First-principles data

We ran HSE06 ΔSCF on r2SCAN geometries on a Zn atom (with a share of the trapped electrons; neighbours O at 2.05, 2.07 and 2.13 Å; nearest metal Ga at 2.46 Å; 1.16 Å from the defect) at an O vacancy (charge 0; the missing O was bonded to 1 Ga and 3 Zn; nearest metals Zn at 1.2 Å, Ga at 1.9 Å, Zn at 2.3 Å, Zn at 2.6 Å and Zn at 3.6 Å) in a-In–Ga–Zn–O with cation ratio In:Ga:Zn = 2:1:2 (remark: not checked against measurements; a learned potential made the glass) and found that its Zn 2p chemical shift in binding energy, referenced to the average of all Zn sites in the defect-free film is 0.22 eV. When the gas-phase dissociative electron attachment e⁻ + RuH(hfac)(CO)2 → RuH(CO)2⁻ + hfac (hfac: hexafluoroacetylacetonato) is calculated with B2GP-PLYP-D3(BJ)//ωB97X-D3(BJ) (remark: not checked against measurements), the reaction threshold energy from thermochemistry at 0 K is 2.95 eV. When an In atom (bonded to 4 O; to 6 O without the defect; 2.66 Å from the defect) at an O vacancy with two H 4.3 Å away (charge 0; as two H on metals; the missing O was bonded to 4 In; the metals nearest to the vacant site are In at 2.2 Å, In at 2.7 Å, In at 2.7 Å, In at 2.9 Å and Zn at 3.0 Å) in amorphous In-Zn oxide (In:Zn = 1:2) is calculated with DFT-r2SCAN (remark: such values missed their lab check, which had only other elements; a learned potential made the glass; includes a lasting rearrangement of the glass), the ¹¹⁵In quadrupolar coupling constant C_Q is 224 MHz and the EFG tensor asymmetry is 0.70. We ran DFT-PBEsol on Hf0.5Zr0.5O2:(Al,Ta) in the polar Pca2₁ phase, on 6.25% and 6.25% of cation sites respectively (Hf14Zr14Al2Ta2O64 SQS supercell, one configuration, matched to the polar phase's (001) plane at -2% biaxial strain, own lowest-energy orientation) (remark: not checked against measurements) and found that its shortest axis of the pseudocubic unit cell is 4.896 angstrom, its intermediate axis length of the pseudocubic unit cell is 5.138 angstrom and its longest pseudocubic lattice constant is 5.255 angstrom. When the As_Al defect in Al3GaP4 (#215) (chemically ordered alloy) is calculated with r2SCAN with HSE06 band edges, the highest thermodynamically stable charge state is 2 e and the lowest thermodynamically stable charge state is 0.00 e. We ran PBEsol + harmonic transition-state theory on rescaled r2SCAN geometries and vibrations on fluorine diffusing interstitially in vanadium disilicide (#180) (slowest axis, ∥ (001) plane) (remark: not checked against measurements; most of the impurity would be trapped at vacancies, so a measured diffusivity would be lower; reaching this path from the most stable site may cost more) and found that its log10 diffusivity (m²/s, T = 100 °C) is -13.7, its log10 diffusivity (m²/s, T = 400 °C) is -10.5, its log10 diffusivity (m²/s, T = 800 °C) is -9.0, its activation energy for diffusion from the Arrhenius slope at 400 °C is 0.54 eV and its base-10 logarithm of the Arrhenius prefactor for diffusion in m²/s at 400 °C is -6.4. We ran rev-vdW-DF2 on the sublimation In2(C2H6NO)2(Et)4(s) → In2(C2H6NO)2(Et)4(g) (C2H6NO has SMILES NCC[O-]) (molecular crystal, space group P21/c, Z = 2 in the primitive cell, hypothetical structure based on the Al analogue) (remark: this method missed its lab check on differences between like compounds; probably too high, as the crystal has no thermal expansion or disorder) and found that its sublimation entropy ΔS_sub at 298 K and 1 bar is 245 J/(mol K). When the Bi_Zn defect in Zn3MgSe4 (#215) (chemically ordered alloy) is calculated with DD-RSH-CAM, the nearest-neighbor Bi-Se distance (charge state +2) is 2.71 angstrom, the off-center distance of the Bi dopant, charge state +2 is 0.01 angstrom, the nearest-neighbor Bi-Se distance (charge state +1) is 2.78 angstrom, the off-center distance of the Bi dopant, charge state +1 is 0.01 angstrom, the nearest-neighbor Bi-Se distance (charge state 0) is 2.78 angstrom and the off-center distance of the Bi dopant, charge state 0 is 0.70 angstrom.